Calculations on CsLiZrF6 [#149] (-3% biaxial strain in the (0001) plane) with HSE06 yield a m_e* of 0.65 m0.
With r²SCAN, we obtain for VPt3 [#59] a density of states within about 0.2 eV of the Fermi energy of 0.822 states/eV per atom, a Voigt–Reuss–Hill shear modulus of 83.19 GPa, a VRH-averaged elastic modulus E of 226.5 GPa, a relative total energy (Pm-3m phase taken as zero) of 29.65 meV/atom, a polycrystalline Poisson's ratio ν (Hill average) of 0.361 and a polycrystalline longitudinal sound velocity of 4.602 km/s.
With LDA, we obtain for RuCo4Al5 [P4/mmm] a density of states within about 0.2 eV of the Fermi energy of 0.383 states/eV per atom.
Calculations on Fe9Co2Mn [#123] with HSE06 yield a theoretical E_gap of 0.00 eV.
With HSE06, we obtain for Mg2Zn3S3Te2 [R3m] a ΔE_f of -1.01 eV/atom.
With HSE06, we obtain for Hf2NbVO8F2 [#8] a ρ of 4.674 g/cm³, a mean nearest-neighbour distance of 1.841 Å, a lattice parameter along the a axis of 9.266 Å, a b lattice parameter of 6.949 Å, a c-axis length of 8.553 Å and an interaxial angle β in the conventional cell of 120.6 °.
With optB88-vdW, we obtain for TaAgCu [#129] a density of states within about 0.2 eV of the Fermi energy of 0.406 states/eV per atom.
With LDA, we obtain for VS2 [P42/mnm] (+2.25% shear strain between [001] and [110]) a density of states within about 0.2 eV of the Fermi energy of 0.869 states/eV per atom.